| Compound | System | Theory | Remark | ¹¹⁵In C_Q [MHz] | Quadrupole asymmetry parameter η |
|---|---|---|---|---|---|
| amorphous phase of InGaZnO4 (3 K/ps quench) | In atom (bonded to 6 O; 2.61 Å from the defect) at interstitial H (charge +1; as a hydroxyl; nearest metals Zn at 2.3 Å, Ga at 2.4 Å, Zn at 2.4 Å, In at 2.6 Å and Zn at 2.7 Å) | r²SCAN | such values missed their lab check, which had only other elements; a learned potential made the glass | -87 | 0.68 |